Calculated properties

| compound | case | theory | isotropic ¹⁷O hyperfine coupling a [MHz] | axial ¹⁷O hyperfine coupling b (A∥ = a + 2b) [MHz] | quadrupole coupling eQVzz/h of ¹⁷O [MHz] | net spin on the atom (in its Voronoi cell) [electrons] |
|---|---|---|---|---|---|---|
| baddeleyite-type HfO$_{2}$ | Mg–vacancy defect pair (MgHf–VO), charge -1, spin 1/2, on the O site with 3 Hf at a mean 2.08 Å, about C1 symmetry, nucleus: O with 2 Hf at 1.98 to 2.07 Å and 1 Mg at 2.03 Å, 3.94 Å from the atom with the most spin | DD-PBE0 on HSE06 geometries | -8.77 | -1.10 | 0.60 | 0.020 |
| α-quartz SiO$_{2}$ | Hf–O defect pair ($\mathrm{Hf_{Si}}$–$\mathrm{O_{i}}$), charge -1, spin 1/2, about C1 symmetry, nucleus: O with 2 Si at 1.59 to 1.61 Å, 2.61 Å from the atom with the most spin | PBEsol on HSE06 geometries | -12.9 | -3.62 | -5.38 | 0.022 |